r²SCAN run on AlAs in F-43m, B on Al's site at the As core of the 30° Shockley partial, Burgers vector 1/6⟨112⟩, line along ⟨110⟩, glide plane (111), core structure: glide set, with its core atoms paired along the line, one defect per 16.1 Å of line finished: shortest interatomic distance to B at the core in charge state 0 = 2.12 Å, Löwdin charge on B at the dislocation core in charge state 0 = -0.35 e, distance of the lowest-energy site from the dislocation core centre, charge state 0 = 6.6 Å, Voronoi excess volume, before segregation, of its most favourable core site at charge 0 = -2.7 %